First-principles data

Calculations on a surface Cu atom (bonded to 9 Cu, and to Si of the adsorbate; level with the adsorbate-free surface's top heavy atom) beside reacted SiMeCl3 (split into CH3Cl2Si (on Cu) and Cl (on Cu)) on Cu(111) (clean surface) (coverage 1.14 per nm²) with r²SCAN on r²SCAN+rVV10 geometries (remark: other products may be lower) yield a ground-state Bader charge of Cu of -0.22 e and a Bader charge of Cu with the core hole (hole charge included) of 0.32 e.
With r²SCAN+rVV10//rev-vdW-DF2, we obtain for the reaction Hacac* → acac* + H* on Ru(10-15) (Hacac: acetylacetone (enol), acac: acetylacetonate) (remark: not checked against measurements) a ΔrE for separately adsorbed species of -0.66 eV.